* monoclinic SnPuTl₂S₄ (P2/m, #10): r²SCAN+rVV10 DOS at the Fermi level 0.23 per eV per atom